1. monoclinic TaIr₄Ge (Cm): r²SCAN bulk modulus 296 GPa
2. hexagonal CsTi₂₄Ta₆Ga₉C₁₈O₆ (P6̄2m): r²SCAN density 6.44 g/cm³, energy above competing phases 34 meV/atom, cohesive energy 6.53 eV/atom, states at Fermi level 0.39 per eV per atom